At the r2SCAN level, an In atom (bonded to 5 O; 3.04 Å from the defect) at interstitial H (charge -1; as a hydroxyl; nearest metals Ga at 2.3 Å, In at 2.4 Å, Ga at 2.4 Å, Ga at 2.6 Å and In at 3.0 Å) in amorphous InGaZnO4 (remark: not checked against measurements; a learned potential made the glass; metals trap two of the electrons, and in HSE06 such forms are almost never as stable as charge +1; includes a lasting rearrangement of the glass; without the cell's charged background, about 0.2 eV higher per unit of positive charge; with the core hole its sign may differ) shows an initial-state indium 1s core-electron binding energy minus its mean value in the film without defects of 0.40 eV and an initial-state In 1s core-level binding energy shift relative to the same atom in the defect-free structure of 0.24 eV.